Computed values

Formula & Symmetry & Case & Theory & 3-atom average of the As net atomic charge (Bader) at 2.8 Å from the defect center [e] & 3-atom average of the Ga net atomic charge (Bader) at 3.8 Å from the defect center [e] & 6-atom average of the Ga net atomic charge (Bader) at 4.1 Å from the defect center [e] & 2-atom average of the As net atomic charge (Bader) at 4.3 Å from the defect center [e] & 3-atom average of the Ga net atomic charge (Bader) at 4.8 Å from the defect center [e] & 3-atom average of the As net atomic charge (Bader) at 5.4 Å from the defect center [e] \\
\hline
zinc-blende GaAs & F-43m & Be on Ga's site next to a vacancy of As, charge +2 & r2SCAN meta-GGA & -1.02 & 0.61 & 0.68 & -0.65 & 0.67 & -0.66 \\